PBEsol on HSE06 geometries run on o-phase Hf0.5Zr0.5O2(100) on an amorphous SiO2 layer, O vacancy (charge 0; 0.6 Å into the amorphous SiO2 from the interface; nearest its centre are O at 1.4 Å, O at 2.1 Å and Hf at 2.3 Å) in a stack (remark: atoms' shifts narrowly missed their lab check; one small model of the interface; the alloy is an ordered stand-in; includes a wider rearrangement of the stack) finished: initial-state O 1s binding-energy shift caused by the defect (one atom 3.3 Å from the defect's centre) = -0.31 eV, initial-state Zr 3d binding-energy shift caused by the defect (one atom 3.5 Å from the defect's centre) = -0.17 eV, initial-state Si 2p binding-energy shift caused by the defect (one atom 3.6 Å from the defect's centre) = 0.03 eV, initial-state Zr 3d binding-energy shift caused by the defect (one atom 3.8 Å from the defect's centre) = 0.16 eV